compound & symmetry & method & result \\
\hline
monoclinic SrB$_2$O$_3$(OH)$_2$ & P2$_1$/c, No. 14 & r²SCAN+rVV10 & volumetric mass density 3.64 g cm⁻³; E$_{compound}$ − E$_{competing}$ phases 32 meV/atom; E$_{coh}$ per atom 5.74 eV atom⁻¹ \\
hexagonal NiAlSi & P-62m, No. 189 & r2SCAN & volumetric mass density 4.95 g cm⁻³; E$_{compound}$ − E$_{competing}$ phases 154 meV/atom; E$_{coh}$ per atom 4.68 eV atom⁻¹; DOS(E$_F$) 0.30 per eV per atom \\